DFT results

The (110) surface of MgNi2Sb (space group Fm-3m) (4.3 Å film) was studied in HSE06 hybrid DFT, where its WF equals 3.71 eV.

Within r²SCAN+SOC, a PtIn2(311) slab (space group Fm-3m) (5.8 Å thick layer) is found to have a WF of 4.37 eV.

Within DFT-LDA, an Y3Cu2(110) slab (space group Cmmm) (12.7 Å thick layer) is found to have a WF of 3.36 eV.

Within HSE03+SOC, a 2D form of PdZrWSe6 (remark: doubtful) is found to have a WF of 5.70 eV.

Within r2SCAN meta-GGA, a ZrNi3Zn2(10-10) slab (space group P-3m1) (10.8 Å thick layer) is found to have a WF of 4.09 eV.

Within DFT-LDA, the (010) surface of LaCoC (space group P21/c) (12.5 Å film) is found to have a WF of 2.80 eV.

Within HSE06 hybrid DFT, a BaGa3Al(100) slab (space group I4mm) (11.4 Å thick layer) is found to have a WF of 3.49 eV.

a RhGaSb(110) slab (space group F-43m) (8.6 Å thick layer) was studied in DFT (PBEsol), where its WF equals 4.66 eV.